With learned potential, on a structure that it relaxed and DFT didn't, we obtain for a (111̄)-oriented surface of ziesite (Cu₂V₂O₇) (slab: large) a MLIP adsorption energy of H (MLIP-relaxed structure, no DFT relaxation) of -1.03 eV.

Calculations on the SrPd₆As₄(101̄0) surface (space group P6̄m2) with learned potential, on a structure that it relaxed and DFT didn't yield a MLIP adsorption energy of H (MLIP-relaxed structure, no DFT relaxation) of -0.09 eV, an adsorption energy of CO predicted by a machine-learned interatomic potential on its own optimized structure, with no DFT optimization of -1.18 eV and a MLIP adsorption energy of H relative to that of CO (MLIP-relaxed structure, no DFT relaxation) of 1.08 eV.

With learned potential, on a structure that it relaxed and DFT didn't, we obtain for the (01-18) surface of Hf4C3N (space group R-3m) a MLIP adsorption energy of H (MLIP-relaxed structure, no DFT relaxation) of -0.22 eV.

Calculations on the Na₃Pd₂₀P₆(111) surface (space group Fm3̄m) with learned potential, on a structure that it relaxed and DFT didn't yield a MLIP adsorption energy of H (MLIP-relaxed structure, no DFT relaxation) of -0.55 eV, a MLIP adsorption energy of S (MLIP-relaxed structure, no DFT relaxation) of -1.788 eV and an adsorption energy of H relative to that of S from a machine-learned potential, on a structure relaxed with that potential rather than DFT of 1.24 eV.

Calculations on the NiIr₂O₆(101̄0) surface (space group P321) (slab: large) with learned potential, on a structure that it relaxed and DFT didn't yield a MLIP adsorption energy of H (MLIP-relaxed structure, no DFT relaxation) of -1.72 eV, a MLIP adsorption energy of S (MLIP-relaxed structure, no DFT relaxation) of -0.72 eV and an adsorption energy of H relative to that of S from a machine-learned potential, on a structure relaxed with that potential rather than DFT of -1.00 eV.

Calculations on the epsilon-Fe₅Al₈(110) surface (slab: large) with learned potential, on a structure that it relaxed and DFT didn't yield a MLIP adsorption energy of H (MLIP-relaxed structure, no DFT relaxation) of -0.36 eV, an adsorption energy of CH₃ predicted by a machine-learned interatomic potential on its own optimized structure, with no DFT optimization of 0.58 eV and a MLIP adsorption energy of H relative to that of CH₃ (MLIP-relaxed structure, no DFT relaxation) of -0.94 eV.

Calculations on the Nb₅GaSi₂(213) surface (space group I4/mcm) (slab: large) with learned potential, on a structure that it relaxed and DFT didn't yield a MLIP adsorption energy of H (MLIP-relaxed structure, no DFT relaxation) of -1.26 eV, a MLIP adsorption energy of N (MLIP-relaxed structure, no DFT relaxation) of -2.73 eV and an adsorption energy of H relative to that of N from a machine-learned potential, on a structure relaxed with that potential rather than DFT of 1.46 eV.

With learned potential, on a structure that it relaxed and DFT didn't, we obtain for the zincblende ZnS(100) surface (slab: large) a MLIP adsorption energy of H (MLIP-relaxed structure, no DFT relaxation) of 1.51 eV.